DFT results

hydroxylated α-Al2O3(0001) (15.3 bridging OH/nm²), F atom (bonded to Zr; accepting an H bond from O; one of 3 alike) of intact adsorbed ZrF4, coverage 0.73 per nm²
functional: r2SCAN ΔSCF on r2SCAN+rVV10 geometries
remark: its lab check passed, but had no case like this
core-level F 1s binding energy (from the vacuum level of the adsorbate-free surface, calibrated to one measured line): 688.33 eV

OH-terminated amorphous HfO2 (6.7 OH nm⁻²), F atom (bonded to Hf of the surface; accepting an H bond from O) of reacted F2 (split into 2 × F (on Hf)), coverage 0.84 per nm²
functional: PBEsol ΔSCF on r2SCAN+rVV10 geometries
remark: its lab check passed, but had no case like this; one small patch, and a learned potential made the glass; other products may be lower
core-level F 1s binding energy (from the vacuum level of the adsorbate-free surface, calibrated to one measured line): 689.27 eV